Computed values

1. gaseous MoCl2(OMe), name: dichloro(methoxo)molybdenum: binary-encounter-Bethe (BEB) theory on G0W0 levels//ωB97X-D3(BJ) (remark: not checked against measurements) rate coefficient for ionization by electron impact (Maxwell–Boltzmann distribution, k_BT_e = 2 eV) 4.8e-16 m³/s, rate coefficient for ionization by electron impact (Maxwell–Boltzmann distribution, k_BT_e = 3 eV) 3.8e-15 m³/s, rate coefficient for ionization by electron impact (Maxwell–Boltzmann distribution, k_BT_e = 5 eV) 2.4e-14 m³/s, rate coefficient for ionization by electron impact (Maxwell–Boltzmann distribution, k_BT_e = 10 eV) 1.2e-13 m³/s
2. the third transition state in the aqueous cleavage of the Si-H bond of Si(CH3)3-H (a cluster model of hydrogen-rich SiC or SiCO) by F⁻, 3 further explicit waters, etchant at 1 mol/L, associative path; at this point: H transfer: ωB97M-V/SMD//B3LYP-D4 IAO-derived charge of the silicon center 1.65 e, q_IAO(leaving H) -0.48 e
3. amorphous gallium-zinc oxide (2:1 Ga:Zn), O atom (bonded to 3 Ga; 1.98 Å from the defect) at interstitial H (charge -1; as a hydroxyl; nearest metals Zn at 2.3 Å, Ga at 2.4 Å, Zn at 2.9 Å, Ga at 2.9 Å and Ga at 3.1 Å): DFT (r2SCAN) (remark: such values missed their lab check; a learned potential made the glass; metals trap two of the electrons; includes a lasting rearrangement of the glass) nuclear quadrupole coupling constant C_Q of ¹⁷O 4.54 MHz, ηQ 0.48
4. CaO [Fm-3m], (110) surface, 15.2 Å slab, with a stepped cut in a cell of 4.79 × 6.78 Å: DFT (r2SCAN) (remark: may be a surface state) binding energy of the highest occupied state relative to the vacuum level 4.32 eV